Relaxed structures from a DFT study of interstitial O near the interface of amorphous HfO2 on amorphous InGaZnO4

They can include metastable forms and reference structures, such as a clean host or a free molecule. Learned potentials proposed many of the starting structures, and made any amorphous part.

A periodic cell (Ga20Hf40In20O161Zn20), relaxed in r2SCAN:
261
Lattice="11 0 0 0 11 0 0 0 26.3517" pbc="T T T"
O 7.824 1.046 0.059
O 6.048 8.39 0.091
In 1.725 9.311 0.218
O 5.143 0.061 0.434
O 4.414 5.671 0.487
Ga 0.881 4.357 0.694
O 3.437 8.269 0.682
In 9.53 2.159 0.83
O 10.35 5.602 0.879
Zn 5.192 1.968 0.98
O 0.199 7.967 1.115
O 7.619 9.761 1.514
O 7.221 5.536 1.63
Zn 7.003 7.635 1.65
In 9.71 9.604 1.844
O 0.785 10.287 1.842
In 1.889 1.046 1.935
O 1.832 5.413 1.939
In 4.806 9.6 1.853
O 0.786 2.88 1.99
Zn 7.307 0.618 2.061
O 3.653 2.163 2.22
In 3.616 6.626 2.223
Ga 9.003 5.553 2.262
O 6.546 2.512 2.352
Zn 5.976 4.343 2.448
O 8.803 7.498 2.363
O 9.34 0.793 2.482
Ga 0.636 6.784 2.484
O 9.193 3.67 2.629
O 5.341 7.768 2.805
Zn 2.882 3.788 2.88
O 3.202 10.473 2.925
O 1.967 7.84 3.151
O 5.851 10.928 3.289
O 4.477 4.877 3.433
O 10.442 5.934 3.645
Ga 1.583 9.627 3.595
Zn 7.955 2.614 3.744
Zn 4.258 0.99 3.793
In 0.051 3.838 3.783
O 10.34 9.332 3.933
O 1.187 0.638 4.095
In 9.093 7.67 4.547
In 10.138 0.419 4.557
O 1.928 4.115 4.552
O 7.661 6.015 4.586
In 5.762 7.19 4.783
Ga 6.756 10.44 4.828
O 8.068 0.796 4.88
O 7.234 8.707 4.944
O 3.644 6.776 4.961
O 10.256 2.629 5.249
O 3.588 1.981 5.373
O 7.167 3.111 5.457
In 3.626 4.743 5.55
O 2.011 9.43 5.464
O 5.514 0.131 6.004
Ga 7.304 4.859 5.966
In 1.973 0.644 6.08
Ga 2.96 7.988 6.114
O 5.62 5.55 6.316
Zn 5.084 2.083 6.438
O 9.891 7.583 6.504
O 10.922 10.82 6.503
Ga 7.812 1.634 6.63
O 4.738 8.409 6.704
Zn 0.365 8.862 6.795
Ga 10.695 3.159 6.954
O 8.005 10.808 7.136
O 0.089 4.864 7.442
O 1.816 7.476 7.444
Ga 4.87 10.119 7.381
O 8.328 4.98 7.502
O 1.009 1.985 7.639
O 3.268 4.473 7.6
Ga 9.755 6.174 7.639
Zn 5.505 6.913 7.744
O 3.127 10.742 7.681
O 6.369 2.276 7.774
O 9.203 2.31 7.759
Zn 1.771 5.653 8.112
In 10.461 0.525 8.453
O 8.554 10.63 8.473
O 7.145 7.224 8.719
O 0.569 9.589 8.852
In 7.764 3.506 8.995
O 5.739 10.351 8.953
Zn 2.062 2.283 9.186
Ga 2.375 9.998 9.226
Ga 4.186 4.503 9.293
O 4.481 6.407 9.286
In 7.471 9.118 9.337
Zn 5.568 1.298 9.435
O 10.226 6.75 9.377
O 3.965 2.64 9.555
O 3.607 8.88 9.996
O 6.073 4.458 10.067
O 2.373 5.377 10.131
Ga 10.864 8.414 10.115
O 2.171 0.458 10.282
O 7.185 1.957 10.321
O 10.129 1.014 10.438
O 9.041 3.995 10.595
In 6.297 6.552 10.602
Ga 3.114 7.122 10.556
O 9.228 9.083 10.679
Ga 9.637 5.721 10.81
O 1.363 2.736 10.967
O 1.361 7.901 11.086
O 6.404 8.727 11.138
Ga 4.842 9.79 11.138
O 5.064 0.605 11.283
In 8.345 0.598 11.337
Zn 0.681 0.628 11.576
In 3.419 1.813 11.57
O 8.171 6.441 11.647
Ga 1.701 4.391 11.664
Zn 6.726 3.278 11.755
O 0 5.21 11.929
O 4.506 6.726 11.902
O 3.51 3.892 12.132
In 9.846 3.207 12.434
In 8.57 8.434 12.618
O 0.295 9.952 12.558
O 4.156 9.368 12.806
O 7.94 2.134 12.895
Ga 4.446 5.205 12.905
Ga 1.055 8.318 12.972
O 8.041 10.489 13.028
O 10.791 1.559 13.212
O 6.177 4.512 13.156
O 2.657 1.003 13.324
O 10.385 7.482 13.385
O 2.003 6.681 13.455
Zn 5.484 8.22 13.484
O 1.204 3.917 13.597
Zn 7.754 5.766 13.719
O 7.183 7.595 13.871
O 9.386 4.579 13.987
Zn 10.309 10.717 13.963
Hf 0.216 5.708 14.136
Zn 3.253 10.308 14.178
Hf 1.446 2.121 14.463
Hf 7.436 0.942 14.62
O 4.246 5.494 14.73
O 1.829 8.84 14.754
O 5.665 2.237 15.055
Hf 2.976 7.116 15.275
O 4.694 8.196 15.326
Hf 5.663 4.212 15.403
O 8.994 10.864 15.381
O 0.689 0.305 15.522
O 8.445 2.335 15.721
O 7.338 5.177 15.679
O 6.099 10.807 15.718
O 2.897 2.613 15.84
O 1.638 5.633 15.836
O 0.108 2.786 15.926
O 10.189 5.998 15.918
O 3.359 10.715 16.072
Hf 9.185 4.248 16.198
Hf 4.53 1.248 16.514
Hf 10.018 1.148 16.573
Hf 1.29 9.712 16.72
Hf 5.832 9.021 16.768
O 7.51 8.032 16.921
O 2.391 7.83 17.142
O 10.795 8.237 17.134
O 5.373 4.249 17.335
Hf 1.765 3.336 17.473
Hf 0.593 6.39 17.454
O 10.879 4.318 17.654
O 10.473 10.583 17.82
O 5.083 7.378 17.905
O 5.847 1.445 18.029
O 8.301 4.595 17.965
Hf 6.738 6.083 18.146
Hf 9.03 8.732 18.134
O 9.33 1.968 18.297
O 3.464 2.256 18.258
O 2.242 10.232 18.35
O 5.097 9.894 18.52
O 1.023 1.945 18.631
O 2.108 5.123 18.557
O 7.954 10.383 18.558
Hf 3.538 8.47 19.004
Hf 5.205 3.19 19.148
O 8.111 7.158 19.19
Hf 9.819 3.771 19.308
O 10.583 6.097 19.325
Hf 9.654 0.408 19.633
Hf 6.299 0.225 19.741
Hf 2.553 0.817 19.664
O 5.835 5.261 19.696
O 1.656 7.743 19.683
O 9.972 8.889 19.973
O 6.835 2.477 20.148
O 4.55 1.251 20.361
Hf 1.382 5.74 20.381
O 0.496 0.146 20.602
O 8.633 4.767 20.554
O 4.253 7.562 20.65
O 2.986 9.897 20.607
O 0.427 4.003 20.716
O 9.676 2.188 20.762
O 4.146 3.81 20.784
O 8.097 0.156 20.917
Hf 9.259 6.688 20.909
Hf 0.789 9.097 21.032
O 2.26 1.968 21.361
O 5.974 9.9 21.43
Hf 4.665 5.692 21.585
Hf 7.516 3.513 21.72
O 0.163 7.002 21.754
O 7.885 7.818 21.84
Hf 0.374 2.201 21.857
O 2.545 5.906 21.997
Hf 4.172 9.201 22.242
Hf 4.106 2.309 22.31
O 6.508 5.184 22.275
Hf 7.887 9.771 22.389
O 2.073 8.664 22.597
O 10.056 9.533 22.558
O 4.02 0.194 22.819
O 6.136 2.394 22.852
O 8.96 5.656 22.87
O 5.083 7.369 23.083
O 4.149 4.266 23.217
O 8.672 2.892 23.258
O 0.605 0.793 23.438
O 0.387 3.374 23.5
Hf 7.231 6.723 23.527
Hf 1.536 6.942 23.46
O 8.502 0.102 24.009
O 7.242 8.746 24.102
O 3.228 2.081 24.259
Hf 9.703 4.392 24.313
Hf 10.383 10.405 24.359
O 6.104 0.276 24.54
O 3.938 9.24 24.505
Hf 7.249 1.992 24.583
O 0.089 6.004 24.601
O 2.952 6.328 24.731
Hf 4.104 0.221 24.85
O 5.868 5.814 24.867
O 0.606 8.611 24.877
Hf 1.206 2.046 24.993
Hf 4.037 4.334 25.189
O 8.459 6.354 25.262
Hf 4.579 7.415 25.326
O 8.254 3.584 25.621
O 5.544 2.976 25.686
Hf 7.252 10.007 25.777
O 10.776 0.801 25.893
O 10.76 3.348 25.911
Hf 10.15 7.267 25.864
O 9.292 9.24 25.892
O 2.275 3.677 25.997
O 2.367 0.384 26.105
Zn 7.046 5.002 26.15

A periodic cell (Ga20Hf40In20O161Zn20, charge -2), relaxed in r2SCAN:
261
Lattice="11 0 0 0 11 0 0 0 26.3517" pbc="T T T"
O 7.919 1.105 0.054
O 6.048 8.426 0.11
In 1.687 9.356 0.286
O 4.334 5.744 0.413
O 5.128 0.108 0.493
Ga 0.807 4.343 0.714
O 3.416 8.322 0.685
O 10.318 5.592 0.844
Zn 5.23 2.035 1.043
In 9.61 2.078 0.98
O 0.175 7.993 1.162
O 7.687 9.81 1.471
Zn 6.932 7.536 1.641
O 7.144 5.444 1.689
In 4.801 9.625 1.904
In 9.698 9.569 1.938
In 1.931 1.051 2.011
O 0.705 2.805 1.97
O 1.782 5.401 1.954
O 0.761 10.33 1.951
Zn 7.29 0.6 2.108
Ga 8.957 5.528 2.218
In 3.592 6.607 2.186
O 3.666 2.18 2.293
O 8.758 7.477 2.284
O 6.626 2.446 2.362
Ga 0.634 6.804 2.533
O 9.188 3.659 2.637
O 9.28 0.82 2.719
O 5.27 7.752 2.777
Zn 2.929 3.816 2.947
Zn 6.189 4.228 2.975
O 3.192 10.502 3.021
O 1.974 7.864 3.168
O 5.925 10.863 3.328
O 4.479 4.95 3.444
O 10.393 5.95 3.622
Ga 1.573 9.633 3.707
Zn 4.375 0.994 3.838
In 0.012 3.844 3.786
Zn 8.117 2.418 3.905
O 10.316 9.3 3.991
O 1.186 0.648 4.3
O 1.863 4.13 4.534
O 7.597 5.997 4.504
In 9.017 7.627 4.528
O 7.155 8.631 4.704
In 10.11 0.364 4.762
In 5.643 7.164 4.768
O 6.745 3.35 4.971
Ga 6.697 10.368 5.022
O 3.545 6.737 5.082
O 10.134 2.627 5.209
O 8.013 0.759 5.265
O 3.742 2.35 5.379
In 3.599 4.651 5.602
O 1.879 9.422 5.584
O 5.082 0.166 5.726
Ga 7.239 4.852 5.885
Zn 5.547 2.149 6.038
In 2.313 0.824 6.074
Ga 2.893 7.99 6.226
O 5.592 5.564 6.344
O 9.855 7.496 6.465
O 4.672 8.457 6.723
O 10.312 10.657 6.736
Zn 0.249 8.887 6.822
Ga 10.635 3.024 6.942
O 7.01 10.088 7.005
Ga 7.919 0.758 7.257
Ga 5.018 10.193 7.344
O 0.085 4.737 7.399
O 8.344 4.853 7.354
O 1.724 7.468 7.535
O 1.033 1.864 7.572
Ga 9.768 6.063 7.562
O 6.535 2.034 7.67
O 3.2 4.482 7.651
Zn 5.5 6.973 7.707
O 3.188 10.783 7.671
O 9.253 2.155 7.833
Zn 1.703 5.634 8.154
O 7.194 7.221 8.618
In 10.494 0.492 8.698
In 7.759 3.443 8.88
O 0.627 9.613 8.882
O 8.421 0.001 9.003
In 7.482 9.185 9.043
Zn 2.086 2.291 9.14
O 5.542 10.419 9.117
Ga 2.446 10.029 9.195
Ga 4.198 4.552 9.272
O 4.482 6.476 9.258
O 10.324 6.627 9.289
Zn 5.5 1.369 9.423
O 3.978 2.669 9.541
O 6.081 4.518 9.928
Ga 10.94 8.306 10.035
O 3.59 8.9 10.052
O 2.43 5.379 10.16
O 2.2 0.483 10.259
O 7.092 2.075 10.32
O 9.078 3.961 10.459
In 6.348 6.599 10.502
O 9.309 8.938 10.542
Ga 3.151 7.141 10.553
O 10.187 1.179 10.677
Ga 9.675 5.662 10.742
O 1.431 2.75 10.949
O 6.524 8.762 11.005
Ga 4.947 9.851 11.044
In 8.243 0.566 11.149
O 1.378 7.829 11.084
O 5.144 0.672 11.407
In 3.465 1.831 11.563
O 8.197 6.363 11.579
Zn 0.795 0.609 11.664
Zn 6.712 3.296 11.745
Ga 1.76 4.391 11.67
O 0.017 5.139 11.892
O 4.578 6.745 11.882
O 3.576 3.894 12.14
In 9.868 3.08 12.262
In 8.559 8.401 12.438
O 0.349 9.94 12.567
O 4.272 9.408 12.755
O 7.938 2.103 12.852
Ga 4.501 5.229 12.881
O 8.175 10.487 12.922
Ga 1.052 8.29 12.953
O 6.215 4.508 13.143
O 2.624 0.979 13.282
O 10.802 1.573 13.313
O 10.394 7.435 13.326
O 2.031 6.67 13.441
Zn 5.529 8.207 13.436
O 1.295 3.918 13.593
Zn 7.832 5.744 13.645
O 7.235 7.577 13.78
Zn 10.158 10.712 13.797
O 9.435 4.506 13.925
Hf 0.224 5.668 14.076
Zn 3.3 10.294 14.119
Hf 1.46 2.117 14.46
Hf 7.452 0.97 14.558
O 4.282 5.497 14.713
O 1.867 8.833 14.739
O 5.681 2.245 15.052
Hf 2.996 7.11 15.257
O 4.731 8.18 15.296
O 8.987 10.863 15.339
Hf 5.7 4.222 15.381
O 0.732 0.32 15.559
O 7.383 5.172 15.618
O 8.455 2.331 15.684
O 6.124 10.821 15.699
O 1.67 5.626 15.829
O 2.927 2.594 15.854
O 0.135 2.795 15.938
O 10.214 5.984 15.867
O 3.409 10.699 16.034
Hf 9.21 4.237 16.149
Hf 10.035 1.127 16.519
Hf 4.554 1.246 16.508
Hf 5.839 9.039 16.736
Hf 1.324 9.723 16.692
O 7.519 8.05 16.901
O 2.416 7.836 17.135
O 10.807 8.245 17.106
O 5.424 4.282 17.327
Hf 0.6 6.395 17.411
Hf 1.782 3.347 17.466
O 10.898 4.338 17.644
O 10.478 10.587 17.802
O 8.32 4.61 17.921
O 5.099 7.404 17.901
O 5.871 1.472 18.037
Hf 6.742 6.098 18.135
Hf 9.045 8.751 18.113
O 9.355 1.971 18.255
O 3.488 2.28 18.269
O 2.268 10.273 18.332
O 5.114 9.922 18.503
O 7.963 10.398 18.544
O 2.118 5.139 18.553
O 1.044 1.992 18.667
Hf 3.552 8.502 18.998
Hf 5.229 3.217 19.153
O 8.116 7.184 19.179
Hf 9.823 3.769 19.271
O 10.592 6.142 19.297
Hf 9.677 0.422 19.611
Hf 6.316 0.247 19.732
Hf 2.564 0.848 19.677
O 5.835 5.299 19.688
O 1.672 7.783 19.688
O 9.977 8.931 19.956
O 6.854 2.525 20.174
O 4.571 1.275 20.375
Hf 1.378 5.773 20.359
O 8.623 4.778 20.496
O 0.517 0.16 20.591
O 4.265 7.595 20.643
O 3.008 9.934 20.607
O 9.711 2.197 20.723
O 0.409 4.049 20.725
O 4.167 3.829 20.789
O 8.115 0.167 20.902
Hf 9.255 6.683 20.886
Hf 0.788 9.124 21.025
O 2.265 1.995 21.391
O 5.987 9.921 21.431
Hf 4.659 5.727 21.585
Hf 7.552 3.567 21.748
O 0.148 7.024 21.741
Hf 0.371 2.256 21.88
O 7.918 7.822 21.854
O 2.538 5.94 21.977
Hf 4.126 2.335 22.329
O 6.494 5.215 22.278
Hf 4.18 9.241 22.256
Hf 7.903 9.774 22.375
O 2.072 8.7 22.595
O 10.076 9.545 22.556
O 4.05 0.238 22.849
O 8.927 5.592 22.825
O 6.172 2.445 22.886
O 5.069 7.396 23.079
O 8.772 2.849 23.21
O 4.133 4.287 23.215
Hf 1.519 6.974 23.448
O 0.595 0.822 23.453
O 0.42 3.406 23.53
Hf 7.229 6.732 23.56
O 8.507 0.117 23.994
O 7.21 8.786 24.087
O 3.234 2.116 24.304
Hf 9.674 4.432 24.328
Hf 10.394 10.398 24.366
O 3.957 9.285 24.503
O 6.112 0.345 24.613
Hf 7.354 1.991 24.558
O 0.08 6.032 24.589
O 2.938 6.361 24.689
Hf 4.116 0.253 24.901
O 5.875 5.873 24.89
O 0.626 8.634 24.904
Hf 1.181 2.049 25.019
Hf 3.95 4.366 25.182
O 8.487 6.422 25.206
Hf 4.57 7.446 25.331
O 8.126 3.705 25.461
O 5.493 3.108 25.786
O 9.293 9.242 25.841
Hf 7.279 10.025 25.785
O 10.808 0.748 25.932
O 10.669 3.302 25.927
Hf 10.143 7.286 25.873
O 2.199 3.708 26.003
O 2.379 0.407 26.162
Zn 6.746 4.802 26.278

A periodic cell (Ga20Hf40In20O161Zn20), relaxed in HSE06:
261
Lattice="11 0 0 0 11 0 0 0 26.3517" pbc="T T T"
O 7.881 1.075 0.051
O 6.04 8.431 0.111
In 1.693 9.338 0.251
O 4.342 5.748 0.426
O 5.159 0.11 0.476
Ga 0.846 4.353 0.717
O 3.409 8.301 0.662
In 9.537 2.154 0.901
O 10.37 5.628 0.879
Zn 5.195 2.049 1
O 0.168 7.991 1.127
O 7.648 9.808 1.514
Zn 6.947 7.507 1.602
O 7.164 5.441 1.681
In 4.809 9.588 1.813
In 1.853 1.06 1.911
In 9.672 9.531 1.885
O 0.703 10.319 1.856
Zn 7.242 0.619 2.049
O 0.741 2.865 1.99
O 1.818 5.39 1.979
O 3.615 2.168 2.202
Ga 8.978 5.535 2.218
In 3.61 6.621 2.196
O 6.593 2.448 2.339
O 8.752 7.465 2.33
Ga 0.622 6.784 2.468
O 9.217 3.696 2.624
O 9.217 0.923 2.681
O 5.316 7.772 2.775
O 3.168 10.466 2.812
Zn 2.917 3.798 2.896
Zn 6.159 4.231 2.901
O 1.952 7.851 3.113
O 4.466 4.909 3.445
O 5.825 10.879 3.388
O 10.438 5.947 3.638
Ga 1.588 9.644 3.556
Zn 4.201 0.951 3.707
Zn 8.132 2.469 3.816
In 0.068 3.864 3.794
O 10.268 9.309 3.941
O 1.185 0.649 4.092
O 7.61 6.005 4.544
In 10.168 0.392 4.606
O 1.958 4.021 4.588
In 9.079 7.604 4.556
In 5.758 7.197 4.74
Ga 6.815 10.397 4.833
O 3.641 6.84 4.931
O 7.245 8.666 4.914
O 6.747 3.265 5.004
O 8.158 0.667 5.249
O 10.18 2.669 5.207
O 3.72 1.724 5.403
O 2.017 9.482 5.396
In 3.583 4.844 5.55
Ga 7.207 4.804 5.877
In 1.988 0.645 6.082
Zn 5.428 2.15 6.055
Ga 2.923 8.052 6.056
O 5.958 0.088 6.326
O 5.558 5.567 6.272
O 9.861 7.508 6.511
O 10.946 10.758 6.51
O 4.659 8.508 6.661
Zn 0.32 8.804 6.797
Ga 10.587 3.109 6.955
Ga 7.734 0.984 7.09
O 8.294 4.819 7.349
O 1.787 7.478 7.361
O 10.964 4.815 7.489
Ga 4.845 10.15 7.455
O 0.973 1.964 7.594
O 3.241 4.633 7.603
O 6.459 2.244 7.704
Ga 9.596 6.154 7.703
Zn 5.275 6.926 7.652
O 3.11 10.741 7.695
O 9.182 2.17 7.776
O 7.079 7.676 7.857
Zn 1.633 5.67 8.089
O 8.46 10.629 8.101
In 10.396 0.425 8.442
In 7.796 3.459 8.935
O 7.819 6.944 8.905
O 0.573 9.552 8.861
O 5.717 10.413 9.027
Zn 2.014 2.272 9.151
In 7.56 9.218 9.24
Ga 2.357 10.002 9.235
Ga 4.151 4.554 9.295
O 4.617 6.446 9.332
Zn 5.504 1.405 9.425
O 10.42 6.65 9.391
O 3.922 2.694 9.522
O 3.616 8.893 9.973
O 6.1 4.442 10.053
Ga 10.915 8.348 10.11
O 2.454 5.427 10.151
O 2.145 0.465 10.277
O 7.189 1.944 10.283
O 10.104 0.927 10.414
O 9.053 3.97 10.579
In 6.377 6.512 10.622
Ga 3.177 7.159 10.608
O 9.266 9.027 10.606
Ga 9.691 5.683 10.798
O 1.381 2.763 10.946
O 6.447 8.674 10.935
Ga 4.924 9.83 11.031
O 1.418 7.928 11.118
O 5.039 0.66 11.266
In 8.337 0.659 11.369
Zn 0.653 0.595 11.563
In 3.384 1.825 11.551
Zn 6.746 3.312 11.714
Ga 1.743 4.4 11.659
O 8.239 6.409 11.651
O 0.036 5.181 11.936
O 4.563 6.729 11.921
O 3.531 3.894 12.143
In 9.863 3.229 12.449
In 8.644 8.445 12.561
O 0.247 9.928 12.56
O 4.286 9.428 12.741
O 7.946 2.161 12.888
Ga 4.47 5.206 12.916
Ga 1.064 8.323 12.987
O 8.019 10.485 12.989
O 10.802 1.575 13.188
O 6.199 4.524 13.159
O 2.651 1.004 13.309
O 10.414 7.465 13.373
O 2.033 6.685 13.465
Zn 5.539 8.258 13.481
O 1.236 3.913 13.611
Zn 7.79 5.79 13.716
O 7.245 7.631 13.797
O 9.425 4.583 13.992
Zn 10.326 10.74 13.974
Hf 0.257 5.702 14.138
Zn 3.317 10.314 14.127
Hf 1.459 2.115 14.466
Hf 7.431 0.959 14.621
O 4.273 5.5 14.74
O 1.875 8.858 14.725
O 5.669 2.253 15.082
Hf 3.006 7.131 15.274
O 4.73 8.208 15.309
Hf 5.698 4.229 15.41
O 8.985 10.89 15.363
O 0.681 0.31 15.509
O 8.448 2.352 15.714
O 7.373 5.191 15.655
O 6.107 10.827 15.724
O 1.664 5.659 15.84
O 2.896 2.605 15.853
O 0.12 2.785 15.934
O 10.218 6.004 15.91
O 3.369 10.73 16.039
Hf 9.201 4.264 16.195
Hf 4.534 1.256 16.53
Hf 10.014 1.159 16.57
Hf 1.327 9.734 16.712
Hf 5.848 9.034 16.776
O 7.524 8.046 16.931
O 2.413 7.864 17.131
O 10.818 8.259 17.127
O 5.419 4.29 17.345
Hf 0.601 6.407 17.445
Hf 1.772 3.351 17.48
O 10.888 4.333 17.656
O 10.49 10.603 17.803
O 5.101 7.408 17.908
O 5.856 1.471 18.044
O 8.317 4.621 17.956
Hf 9.051 8.754 18.134
Hf 6.751 6.105 18.17
O 9.344 1.972 18.294
O 3.481 2.288 18.262
O 2.27 10.272 18.342
O 5.109 9.922 18.513
O 7.966 10.399 18.549
O 2.104 5.149 18.555
O 1.044 1.98 18.655
Hf 3.55 8.506 19.016
Hf 5.222 3.214 19.16
O 8.129 7.192 19.207
Hf 9.828 3.764 19.302
O 10.587 6.141 19.318
Hf 9.68 0.4 19.64
Hf 6.314 0.252 19.744
Hf 2.562 0.847 19.683
O 5.843 5.292 19.71
O 1.668 7.777 19.683
O 9.988 8.994 19.96
O 6.84 2.508 20.175
O 4.559 1.276 20.37
Hf 1.373 5.773 20.37
O 8.634 4.767 20.534
O 0.533 0.172 20.607
O 3 9.925 20.609
O 9.715 2.184 20.745
O 0.415 4.039 20.721
O 4.26 7.596 20.657
O 4.174 3.831 20.796
O 8.107 0.166 20.91
Hf 9.252 6.673 20.917
Hf 0.8 9.128 21.031
O 2.272 2.005 21.38
O 5.986 9.925 21.438
Hf 4.659 5.725 21.6
Hf 7.511 3.565 21.745
O 0.155 7.036 21.739
Hf 0.382 2.239 21.87
O 7.919 7.83 21.866
O 2.535 5.936 21.982
Hf 4.118 2.336 22.325
O 6.498 5.224 22.291
Hf 4.184 9.232 22.253
Hf 7.9 9.781 22.386
O 2.076 8.693 22.597
O 10.067 9.565 22.57
O 4.032 0.232 22.843
O 6.15 2.438 22.884
O 8.937 5.635 22.85
O 5.08 7.396 23.087
O 8.701 2.901 23.239
O 4.134 4.292 23.213
Hf 1.524 6.972 23.444
O 0.595 0.826 23.452
O 0.387 3.397 23.522
Hf 7.234 6.739 23.562
O 8.497 0.124 24.006
O 7.235 8.779 24.105
O 3.237 2.117 24.296
Hf 9.675 4.428 24.336
Hf 10.385 10.427 24.371
O 3.96 9.277 24.497
O 6.104 0.329 24.587
Hf 7.307 2.001 24.57
O 0.084 6.033 24.584
O 2.946 6.356 24.688
Hf 4.106 0.246 24.873
O 5.879 5.868 24.895
O 0.608 8.645 24.892
Hf 1.182 2.075 25
Hf 3.972 4.377 25.176
O 8.488 6.371 25.24
Hf 4.567 7.44 25.321
O 8.205 3.628 25.571
O 5.53 3.103 25.744
Hf 10.146 7.288 25.849
Hf 7.268 10.036 25.781
O 10.779 0.819 25.916
O 10.711 3.35 25.932
O 9.288 9.255 25.878
O 2.228 3.708 26
O 2.357 0.386 26.119
Zn 6.816 4.816 26.242
